Calculated properties

Crystal, System, Functional, Remark, Average Born effective charge of Zn along the a axis [e], Average Z*_bb(Zn) [e], Average dynamical effective charge of zinc in the c direction [e], Average Born effective charge of Ta along the a axis [e], Average Z*_bb(Ta) [e], Average dynamical effective charge of tantalum in the c direction [e]
anatase TiO2 with 2 Zn for Ti and 4 Ta for Ti in 12 formula units, "lowest arrangement found, stress-free, space group P-1, the ideal anatase cell's axes a ≤ b", PBEsol on r2SCAN+rVV10 geometries, not checked against measurements, 2.66, 2.75, 2.85, 6.67, 7.32, 6.32